Simulation summary

Fe3PtO [Pm-3m] (spins parallel) was studied in LDA, where its V/N equals 10.8 Å3/atom.